Q: What does RPBE against the same mixture relaxed again give for CaCuBi (P6_3/mmc) (compare: mixture)?
A: The energy in RPBE above the mixture of its competing phases is 31 meV per atom.

Q: What does RPBE against the same mixture relaxed again give for ordered Cs0.5Rb0.5Au (R-3m) (compare: mixture)?
A: The energy in RPBE above the mixture of its competing phases is -33 meV per atom.

Q: What does RPBE against the same mixture give for Ta2VC2 (R-3m) (compare: mixture)?
A: The energy in RPBE above the mixture of its competing phases is 65 meV per atom.

Task: estimate the RPBE against the same mixture relaxed again result for TaNbOs8 (C2) (compare: mixture).
Answer: energy in RPBE above the mixture of its competing phases 5 meV per atom

Task: estimate the RPBE against the same mixture relaxed again result for MoRe2Os5C2 (P-6m2) (compare: mixture).
Answer: energy in RPBE above the mixture of its competing phases 75 meV per atom

Task: estimate the RPBE against the same mixture result for PrCo2As2 (I4/mmm) (compare: mixture).
Answer: energy in RPBE above the mixture of its competing phases 5 meV per atom

Task: estimate the RPBE against the same mixture relaxed again result for GeBO2 (C2) (compare: mixture).
Answer: energy in RPBE above the mixture of its competing phases 33 meV per atom